DFT results

We ran r2SCAN meta-GGA on tetragonal scandium nickel silicide ScNiSi in P4/nmm (remark: the magnetic order is undecided) and found that its magnetic moment is 0.22 Bohr magnetons per atom.

We ran r2SCAN meta-GGA on cubic manganese rhodium selenide MnRh2Se4 in Fd-3m and found that its magnetic moment is 0.00 Bohr magnetons per atom.

We ran r²SCAN+rVV10 on monoclinic H2 Li1 O4 P1 in C2 and found that its magnetic moment is 0.00 Bohr magnetons per atom.

When orthorhombic potassium hafnium fluoride KHfF5 in Pnma is calculated with r2SCAN meta-GGA, the magnetic moment is 0.00 Bohr magnetons per atom.